Calculated properties

HISS gives a gallium substitutional on cobalt (Ga_Co) in Co2HfSi2 (I4/mmm) (1-in-10 replacement) a density of states within about 0.4 eV of the Fermi energy of 0.282 states/eV per atom.
DFT (PBEsol) predicts that a cobalt substitutional on platinum (Co_Pt) in La2PtPd5 (Pbam) (1-in-4 replacement) has a density of states within about 0.4 eV of the Fermi energy of 0.425 states/eV per atom, a spin polarization P close to the Fermi level of -32.44 %, a M_tot per cell of 1.806 Bohr magnetons and a maximum local spin moment of 1.552 Bohr magnetons.